## cubic CoIrTiSi (space group F-43m, cubic)
PBEsol results
remark: not the ground state
near-Fermi-level density of states (DOS, window half-width ≈ 0.4 eV): 0.498 states/eV per atom
spin polarisation in the vicinity of the Fermi level: -15.81 %
maximum local spin moment: 1.434 μ_B

## L12-ordered PtFe₃, copper-for-iron substitution (Cu(Fe)), substitution level 1/24
WC results
near-Fermi-level density of states (DOS, window half-width ≈ 0.4 eV): 1.226 states/eV per atom
spin polarisation in the vicinity of the Fermi level: -24.31 %
net μ_spin per cell: 61.58 μ_B
maximum local spin moment: 2.615 μ_B

## tetragonal AlZn₄Sr₂Ge₃ (space group P-4m2, tetragonal), neutral interstitial boron (Bᵢ), 30-site supercell
HSE06 results
near-Fermi-level density of states (DOS, window half-width ≈ 0.4 eV): 0.186 states/eV per atom

## tetragonal Ni₅PdPtCo (space group P4/mmm, tetragonal)
OFR2 results
near-Fermi-level density of states (DOS, window half-width ≈ 0.4 eV): 1.235 states/eV per atom
spin polarisation in the vicinity of the Fermi level: -60.85 %
maximum local spin moment: 1.975 μ_B

## orthorhombic BiCuPd₁₄ (space group Amm2, orthorhombic), neutral bismuth antisite on the palladium site (Bi(Pd)) (site 7 of 7), 32-site supercell
HSE06 results
near-Fermi-level density of states (DOS, window half-width ≈ 0.4 eV): 0.800 states/eV per atom

## orthorhombic IrMoSi (space group Pnma, orthorhombic)
OFR2 results
near-Fermi-level density of states (DOS, window half-width ≈ 0.4 eV): 0.700 states/eV per atom

## orthorhombic In₂RhLa (space group Cmcm, orthorhombic), ruthenium-for-rhodium substitution (Ru(Rh)), substitution level 1/8
r2SCAN results
near-Fermi-level density of states (DOS, window half-width ≈ 0.4 eV): 0.421 states/eV per atom

## WC-type molybdenum monophosphide, fluorine-for-phosphorus substitution (F(P)), F doping level: 25%
optB86b-vdW results
near-Fermi-level density of states (DOS, window half-width ≈ 0.4 eV): 0.537 states/eV per atom

## tetragonal Nb₅Te₄ (space group I4/m, tetragonal), tungsten-for-niobium substitution (W(Nb)) (7-fold site), substitution level 1/15
PBEsol results
near-Fermi-level density of states (DOS, window half-width ≈ 0.4 eV): 0.643 states/eV per atom

## Ti2MoRu (space group P4/mmm)
HSEsol results
near-Fermi-level density of states (DOS, window half-width ≈ 0.4 eV): 0.700 states/eV per atom

## Mg3Si2 (space group P4/mbm), Ge substituting for Si, 1 in 16
optPBE-vdW results
near-Fermi-level density of states (DOS, window half-width ≈ 0.4 eV): 0.291 states/eV per atom

## cubic PtFe₄Hf (space group F-43m, cubic), vanadium-for-hafnium substitution, substitution level 1/4
r2SCAN results
remark: doubtful
near-Fermi-level density of states (DOS, window half-width ≈ 0.4 eV): 0.701 states/eV per atom
spin polarisation in the vicinity of the Fermi level: -54.74 %
net μ_spin per cell: 37.19 μ_B
maximum local spin moment: 2.604 μ_B

## hexagonal CoNb (space group P6₃/mmc, hexagonal)
PBEsol+SOC results
near-Fermi-level density of states (DOS, window half-width ≈ 0.4 eV): 1.213 states/eV per atom

## tetragonal InZn₄Pt₃La₂ (space group P-4m2, tetragonal)
r²SCAN+SOC results
near-Fermi-level density of states (DOS, window half-width ≈ 0.4 eV): 0.526 states/eV per atom

## hexagonal Zn₃Pd₅Sr₄ (space group P-6m2, hexagonal), gold-for-palladium substitution (Au(Pd)) (site 2 of 4), substitution level 1/15
MS1 results
near-Fermi-level density of states (DOS, window half-width ≈ 0.4 eV): 0.399 states/eV per atom

## orthorhombic Pd₃S (space group Cmcm, orthorhombic), molybdenum-for-palladium substitution (Mo(Pd)) (10-fold site), substitution level 1/24
HSE06 results
near-Fermi-level density of states (DOS, window half-width ≈ 0.4 eV): 0.332 states/eV per atom